First-principles data

Within HSE03, a neutral B-on-Al antisite (site 3 of 3) in B2Al3P4As [R3m] (40-atom cell) is found to have a calculated largest energy gap near the Fermi level of 0.759 eV and a calculated electronic gap between occupied and empty levels of 0.759 eV.

ordered Ge0.5Si0.5O2 [#65] was studied in PBE0, where its calculated largest energy gap near the Fermi level equals 5.872 eV and its calculated electronic gap between occupied and empty levels equals 5.872 eV.

In experiments on InN (P63mc), the band gap is 0.69 eV. wurtzite InN [P63mc] was studied in hybrid DFT (HSE06), where its calculated largest energy gap near the Fermi level equals 0.564 eV and its calculated electronic gap between occupied and empty levels equals 0.564 eV.

W incorporated on the Mo sublattice in 2H-molybdenum(IV) sulfide (doped at 1 in 8, biaxially strained by +0.75% in the (0001) plane) was studied in r2SCAN+rVV10, where its calculated largest energy gap near the Fermi level equals 1.007 eV and its calculated electronic gap between occupied and empty levels equals 1.007 eV.